Simulation summary

[LAK on r2SCAN geometries] amorphous InGaZnO4 (cooled at 3 K/ps), O atom (bonded to 1 Ga and 3 Zn; 2.79 Å from the defect) at an O vacancy with one H 2.2 Å away (charge -1; as H on metal; the missing O was bonded to 2 Ga and 1 Zn; the metals nearest to the vacant site are Ga at 1.6 Å, Ga at 1.6 Å, Zn at 2.1 Å, Ga at 3.2 Å and Zn at 3.4 Å) (remark: such values missed their lab check; a learned potential made the glass; metals trap two of the electrons, and in HSE06 such forms are almost never as stable as charge +1): ¹⁷O NMR quadrupolar coupling parameter C_Q = 2.14 MHz
[RPBE//rev-vdW-DF2] the reaction AlH2(acac)* → AlH2* + acac* on Al-terminated NiAl(100), acac: acetylacetonate (remark: this method puts whole depositions too far uphill; a bond is so stretched that an adsorbate may be little more than its pieces): reaction energy with each species adsorbed separately = 0.09 eV
[r2SCAN] a-In–Ga–Zn–O with cation ratio In:Ga:Zn = 1:2:1, O atom (bonded to 1 In and 2 Ga; 2.55 Å from the defect) at an O vacancy with one H 3.3 Å away (charge -1; as H on metal; the missing O was bonded to 2 Ga and 1 Zn; the metals nearest to the vacant site are In at 1.5 Å, Ga at 1.8 Å, Zn at 2.1 Å, In at 3.2 Å and Ga at 3.3 Å) (remark: such values missed their lab check; a learned potential made the glass; metals trap two of the electrons, and in HSE06 such forms are almost never as stable as charge +1): ¹⁷O NMR quadrupolar coupling parameter C_Q = 5.41 MHz, asymmetry ηQ of the quadrupole coupling tensor = 0.35
[r2SCAN] amorphous ternary oxide containing gallium and zinc in a mole ratio of 5 to 1, Ga atom (bonded to 5 O; 3.65 Å from the defect) at an O vacancy holding one H (charge +1; as H on metal; the missing O was bonded to 3 Ga; nearest metals Ga at 1.6 Å, Ga at 1.9 Å, Ga at 2.3 Å, Ga at 3.2 Å and Ga at 3.6 Å) (remark: not checked against measurements; a learned potential made the glass; includes a lasting rearrangement of the glass; without the cell's charged background, about 0.2 eV higher per unit of positive charge; with the core hole its sign may differ): initial-state Ga 1s core-level shift (CLS) from the mean Ga binding energy in the defect-free film = 0.14 eV, initial-state Ga 1s core-level binding energy shift relative to the same atom in the defect-free structure = 0.11 eV